Formula; Space group; Case; Theory; Result
AgAsO₃; R3̄; neutral antisite Ag on the As sublattice (Ag_As), 30-atom supercell; r2SCAN; "mean outward shift of the defect site's first shell of neighbours 0.161 Å; largest shift of a host atom 0.211 Å"
rock-salt ZrN; Fm3̄m; H on the N site (H_N), 1 in every 16 substituted; LDA; density of states within about 0.4 eV of the Fermi level 0.320 states/eV per atom
TaNbRu₄Co₂; P4/mmm; -; PBEsol; density of states within about 0.4 eV of the Fermi level 1.059 states/eV per atom
ZrSnS4; P21; (100) surface, 12.5 Å film; r2SCAN+D3(BJ)-ATM; ionization energy 6.76 eV